Calculated properties

[HSE06 on r2SCAN geometries] amorphous indium zinc oxide with an atomic In:Zn ratio of 5:1, O atom (bonded to 3 In and 1 Zn; 2.69 Å from the defect) at interstitial H (charge -1; as H on metal; nearest metals In at 1.9 Å, In at 2.0 Å, Zn at 2.7 Å, In at 3.2 Å and In at 3.4 Å) (remark: such values missed their lab check; a learned potential made the glass; usually not the lowest form at this charge; the sign means little, as η is near 1): NQCC C_Q for ¹⁷O = -1.91 MHz
[r²SCAN] zinc blende ZnO with S on 2.08% of the anion sites, stress-free, Zn48O47S cell (remark: not checked against measurements): ΔE vs. wurtzite (B4) = 16.6 meV per formula unit
[r²SCAN] amorphous gallium zinc oxide with an atomic Ga:Zn ratio of 5:1, Ga atom (bonded to 4 O; to 5 O without the defect; 3.04 Å from the defect) at interstitial H (charge +1; as a hydroxyl; nearest metals Ga at 2.4 Å, Ga at 2.5 Å, Ga at 2.9 Å, Ga at 3.0 Å and Ga at 3.0 Å) (remark: not checked against measurements; a learned potential made the glass; without the cell's charged background, about 0.2 eV higher per unit of positive charge; with the core hole its sign may differ): Ga 1s BE shift (initial state only) vs. mean Ga BE of the defect-free film = 0.15 eV, initial-state ΔBE(Ga 1s) vs. the same atom without the defect = 0.12 eV
[r2SCAN on HSE06 geometries] hexagonal La2O3 [P-3m1], Al on La's site next to Sr on La's site, charge 0, spin 1/2, about C1 symmetry, nucleus: Sr with 6 O at 2.39 to 2.81 Å, part of the defect, 5.46 Å from the atom with the most spin (remark: a lower, rearranged state exists): ⁸⁷Sr quadrupolar coupling constant CQ = 89.3 MHz, Voronoi atomic spin population ρ = 0.000 electrons
[PBEsol on HSE06 geometries] c-Si, Au-Se pair (Au_Si–Se_Si), charge 0, spin 1/2, about Cs symmetry, nucleus: Si with 4 Si at 2.36 to 2.37 Å, 3.79 Å from the atom with the most spin, mean of 2 alike (remark: not a gapped ground state in this method; sensitive to the k-mesh): Voronoi atomic spin population ρ = 0.037 electrons
[HSE06 at r2SCAN's lattice] rhombohedral perovskite LaAlO3, vacancy-H pair (V_Al–H_i), charge -2, C1 symmetry (remark: the structure changed as it relaxed): H-O bond distance at the defect site = 0.976 Å, H···A distance (A = nearest acceptor faced by the defect H, here O) = 2.14 Å
[harmonic transition-state theory on optB88-vdW//rev-vdW-DF2] reaction Al(C2H5)2(dmap)* → Al(C2H5)2* + dmap* on Al/Cu-terminated θ-CuAl2(101), dmap: 1-dimethylamino-2-propoxide (remark: the same calculation in rev-vdW-DF2 missed its lab check on barriers): base-10 logarithm of the forward reaction rate constant in s⁻¹ at 200 °C = 5.1, base-10 logarithm of the forward reaction rate constant in s⁻¹ at 300 °C = 6.4, base-10 logarithm of the forward reaction rate constant in s⁻¹ at 400 °C = 7.3, log10 of the reverse rate constant in s⁻¹ at 300 °C, per site at unit coverages = 6.8, log10 of the fraction of gas-phase collisions with the surface that lead to reaction at 300 °C = 0.0
[DD-r2SCAN] m-HfO2, Ca-N pair (Ca_Hf–N_O), in its lowest form at each charge (remark: not checked against measurements): defect relaxation volume in charge state +2 at EF = E_VBM = 9.5 Å^3, relaxation volume in charge state +2 with the Fermi level at the conduction band minimum = 12.0 Å^3
[r²SCAN] Fe-substituted AlN in the rocksalt structure (Fe cation-site fraction 8.33%), stress-free, one quasi-random Al44Fe4N48 cell (remark: not checked against measurements; an electronic state is unsure): unit-cell dimension a = 4.061 Å
[DD-RSH-CAM] zinc-blende GaSb [F-43m, #216], Pt interstitial (Pt_i): minimum Pt–Ga interatomic distance in charge state 0 = 2.53 Å
[rev-vdW-DF2] uncoated rutile-phase GeO2(110), ordered monolayer of the alcohol C10H5F17O (R-OH → RO* + H*, R = 1H,1H,2H,2H-perfluorodecyl, H* on a surface anion) (remark: not checked against measurements; sensitive to the slab's thickness; a small difference, which magnifies errors): grafting energy per additional molecule between grafting densities of 2.24 and 2.80 nm⁻² (negative = favourable) = -2.1 eV
[transition-state theory on RPBE] isolated Ni adatom on Co(0001) under 1.5% biaxial tensile strain (remark: not checked against measurements): k_hop per path along the easiest direction (T = 25 °C) = 7.5e+09 s⁻¹, k_hop per path along the easiest direction (T = 100 °C) = 2.4e+10 s⁻¹, k_hop per path along the easiest direction (T = 250 °C) = 9.4e+10 s⁻¹